Simulation summary

Calculations on fluorite calcium fluoride with rSCAN (remark: doubtful) yield a lowest zone-center optical phonon frequency (negative if imaginary) of 275.7 cm⁻¹.
Calculations on Nb$_3$CP$_2$ (space group R32) with DFT (PBEsol) yield a lowest zone-center optical phonon frequency (negative if imaginary) of 160.0 cm⁻¹.
With DFT (PBEsol), we obtain for InGaP$_2$ (space group P3m1) a lowest zone-center optical phonon frequency (negative if imaginary) of 58.92 cm⁻¹.
Calculations on InGa$_2$N$_3$ (space group I$\bar{4}$m2) (-2% uniaxial deformation along [001]) with PET-OMat-S (machine-learned potential) yield a lowest zone-center optical phonon frequency (negative if imaginary) of 126.3 cm⁻¹.
Calculations on SrCdP (space group P$\bar{6}$m2) with PET-OMat-S (machine-learned potential) yield a lowest zone-center optical phonon frequency (negative if imaginary) of 49.29 cm⁻¹.
With r2SCAN+D3(BJ), we obtain for InS (indium monosulfide) (space group P6$_3$/mmc) a lowest zone-center optical phonon frequency (negative if imaginary) of 21.84 cm⁻¹.
Calculations on Hg$_5$Se$_2$Te$_3$ (space group R3m) with Stillinger-Weber (force field) yield a lowest zone-center optical phonon frequency (negative if imaginary) of 22.40 cm⁻¹.
Calculations on Co3Cu (space group C2/m) with EAM (force field) yield a lowest zone-center optical phonon frequency (negative if imaginary) of 126.1 cm⁻¹.
Calculations on Hf2ZrNbO8 (space group P-4m2) with SevenNet-l3i5 (machine-learned potential) yield a lowest zone-center optical phonon frequency (negative if imaginary) of -30.26 cm⁻¹.
Calculations on ZnHgTe$_2$ (space group R3m) ((0001) plane strained biaxially by -2%) with PET-OMAD-S (machine-learned potential) yield a lowest zone-center optical phonon frequency (negative if imaginary) of 24.25 cm⁻¹.
Calculations on ScTlSe$_2$ (space group R$\bar{3}$m) (uniaxially strained by -3.6% along [0001], zero transverse strain) with DFT (PBEsol) yield a lowest zone-center optical phonon frequency (negative if imaginary) of 58.52 cm⁻¹.
Calculations on 3R-copper indium oxide ((11$\bar{2}$0) plane strained biaxially by +1.6%) with DFT (r2SCAN) yield a lowest zone-center optical phonon frequency (negative if imaginary) of 123.5 cm⁻¹.